Simulation summary

With ωB97X-D3(BJ), we obtain for gaseous SiH2(OMe)⁺ (singlet, cation of: dihydrido(methoxo)silicon) a Hirshfeld charge on the Si atom of 0.85 e, a Hirshfeld charge on each lone H on the central Si of 0.02 e and a Hirshfeld charge on the methoxo ligand of 0.10 e.